Within r²SCAN, As4BeCdPbSn in I-4 is found to have a ΔH_mix relative to BeCdSn2As4 (I-42m) and BeCdPb2As4 (I-42m) of 0.014 meV/atom.